{"formula": "ReAl6", "sg": "Cmcm, #63", "case": "rhenium-on-aluminum antisite (Re_Al), site of multiplicity 8 and symmetry 2..", "xc": "r2SCAN + dilute-defect thermodynamics with r2SCAN vibrations", "remark": "not checked against measurements", "base-10 logarithm of the equilibrium number of defects per lattice site at 400 °C in the stoichiometric compound": -16.4, "lg c_d at thermal equilibrium, 400 °C, +0.2 at.% Al off stoichiometry, c_d per lattice site": -24.6, "lg c_d at thermal equilibrium, 400 °C, +0.2 at.% Re off stoichiometry, c_d per lattice site": -6.8}
{"formula": "ScAl2", "sg": "Fd-3m, #227", "case": "aluminum-on-scandium antisite (Al_Sc)", "xc": "r2SCAN + dilute-defect thermodynamics with r2SCAN vibrations", "remark": "not checked against measurements", "base-10 logarithm of the equilibrium number of defects per lattice site at 400 °C in the stoichiometric compound": -10.8, "lg c_d at thermal equilibrium, 400 °C, +0.2 at.% Al off stoichiometry, c_d per lattice site": -2.7, "lg c_d at thermal equilibrium, 400 °C, +0.2 at.% Sc off stoichiometry, c_d per lattice site": -19.0}
{"formula": "RhSi", "sg": "P213", "case": "Si on Rh's site", "xc": "r2SCAN + dilute-defect thermodynamics with r2SCAN vibrations", "remark": "not checked against measurements", "base-10 logarithm of the equilibrium number of defects per lattice site at 400 °C in the stoichiometric compound": -24.9, "lg c_d at thermal equilibrium, 400 °C, +0.2 at.% Rh off stoichiometry, c_d per lattice site": -35.6, "lg c_d at thermal equilibrium, 400 °C, +0.2 at.% Si off stoichiometry, c_d per lattice site": -13.9}
{"formula": "Al8Mo3", "sg": "C2/m", "case": "Al on Mo's site, site of multiplicity 4 and symmetry m, cell with β = 101°", "xc": "RPBE + dilute-defect thermodynamics with r2SCAN vibrations", "remark": "not checked against measurements", "base-10 logarithm of the equilibrium number of defects per lattice site at 400 °C in the stoichiometric compound": -12.4, "lg c_d at thermal equilibrium, 400 °C, +0.2 at.% Al off stoichiometry, c_d per lattice site": -2.7, "lg c_d at thermal equilibrium, 400 °C, +0.2 at.% Mo off stoichiometry, c_d per lattice site": -21.1}
{"formula": "NiSi2", "sg": "Fm-3m, #225", "case": "silicon monovacancy (V_Si)", "xc": "RPBE + dilute-defect thermodynamics with r2SCAN vibrations", "remark": "the same calculation in r2SCAN missed its lab check on diffusion in compounds; which defect holds an off-stoichiometry is unsure", "base-10 logarithm of the equilibrium number of defects per lattice site at 400 °C in the stoichiometric compound": -5.3, "lg c_d at thermal equilibrium, 400 °C, +0.2 at.% Ni off stoichiometry, c_d per lattice site": -4.3, "lg c_d at thermal equilibrium, 400 °C, +0.2 at.% Si off stoichiometry, c_d per lattice site": -6.6}
{"formula": "TaSi2", "sg": "P6222, #180", "case": "silicon self-interstitial (Si_i), in an open site, not as a dumbbell, lowest such form found", "xc": "r2SCAN + dilute-defect thermodynamics with r2SCAN vibrations", "remark": "not checked against measurements", "base-10 logarithm of the equilibrium number of defects per lattice site at 400 °C in the stoichiometric compound": -29.1, "lg c_d at thermal equilibrium, 400 °C, +0.2 at.% Si off stoichiometry, c_d per lattice site": -23.0, "lg c_d at thermal equilibrium, 400 °C, +0.2 at.% Ta off stoichiometry, c_d per lattice site": -36.1}
{"formula": "Rh2Si", "sg": "Pnma", "case": "Si vacancy", "xc": "RPBE + dilute-defect thermodynamics with r2SCAN vibrations", "remark": "the same calculation in r2SCAN missed its lab check on diffusion in compounds", "base-10 logarithm of the equilibrium number of defects per lattice site at 400 °C in the stoichiometric compound": -10.4, "lg c_d at thermal equilibrium, 400 °C, +0.2 at.% Rh off stoichiometry, c_d per lattice site": -5.6, "lg c_d at thermal equilibrium, 400 °C, +0.2 at.% Si off stoichiometry, c_d per lattice site": -19.8}
{"formula": "LuSi", "sg": "Cmcm, #63", "case": "lutetium self-interstitial (Lu_i), in an open site, not as a dumbbell, lowest such form found", "xc": "r2SCAN + dilute-defect thermodynamics with r2SCAN vibrations", "remark": "not checked against measurements", "base-10 logarithm of the equilibrium number of defects per lattice site at 400 °C in the stoichiometric compound": -48.8, "lg c_d at thermal equilibrium, 400 °C, +0.2 at.% Lu off stoichiometry, c_d per lattice site": -36.1, "lg c_d at thermal equilibrium, 400 °C, +0.2 at.% Si off stoichiometry, c_d per lattice site": -57.3}
{"formula": "Ni3Si", "sg": "Pm-3m, #221", "case": "silicon self-interstitial (Si_i), Si-Ni dumbbell on Ni's site, oriented about ⟨100⟩", "xc": "PBEsol + dilute-defect thermodynamics with r2SCAN vibrations", "remark": "not checked against measurements; uses lower magnetic states in which it wasn't relaxed", "base-10 logarithm of the equilibrium number of defects per lattice site at 400 °C in the stoichiometric compound": -29.5, "lg c_d at thermal equilibrium, 400 °C, +0.2 at.% Ni off stoichiometry, c_d per lattice site": -33.8, "lg c_d at thermal equilibrium, 400 °C, +0.2 at.% Si off stoichiometry, c_d per lattice site": -25.2}
{"formula": "CaSi2", "sg": "R-3m, #166", "case": "silicon monovacancy (V_Si), site of multiplicity 6 and symmetry 3m, lowest such form found", "xc": "PBEsol + dilute-defect thermodynamics with r2SCAN vibrations", "remark": "the same calculation in r2SCAN missed its lab check on diffusion in compounds", "base-10 logarithm of the equilibrium number of defects per lattice site at 400 °C in the stoichiometric compound": -7.2, "lg c_d at thermal equilibrium, 400 °C, +0.2 at.% Ca off stoichiometry, c_d per lattice site": -2.2, "lg c_d at thermal equilibrium, 400 °C, +0.2 at.% Si off stoichiometry, c_d per lattice site": -9.0}
{"formula": "W5Si3", "sg": "I4/mcm, #140", "case": "tungsten-on-silicon antisite (W_Si), site of multiplicity 4 and symmetry 422", "xc": "PBEsol + dilute-defect thermodynamics with r2SCAN vibrations", "remark": "not checked against measurements", "base-10 logarithm of the equilibrium number of defects per lattice site at 400 °C in the stoichiometric compound": -13.2, "lg c_d at thermal equilibrium, 400 °C, +0.2 at.% Si off stoichiometry, c_d per lattice site": -19.1, "lg c_d at thermal equilibrium, 400 °C, +0.2 at.% W off stoichiometry, c_d per lattice site": -10.2}
{"formula": "TiSi", "sg": "Pnma", "case": "Si on Ti's site", "xc": "PBEsol + dilute-defect thermodynamics with r2SCAN vibrations", "remark": "not checked against measurements", "base-10 logarithm of the equilibrium number of defects per lattice site at 400 °C in the stoichiometric compound": -22.7, "lg c_d at thermal equilibrium, 400 °C, +0.2 at.% Si off stoichiometry, c_d per lattice site": -2.7, "lg c_d at thermal equilibrium, 400 °C, +0.2 at.% Ti off stoichiometry, c_d per lattice site": -43.3}